Simulation summary

Task: estimate the DFT (PBEsol) result for CoFe2B2 [Immm] (external pressure of 5 GPa).
Answer: magnetic moment per atom 0.74 μ_B/atom

Q: What does r2SCAN+SOC give for Sn2ZnCa2 [C2/m]?
A: The computed band gap is 0.00 eV.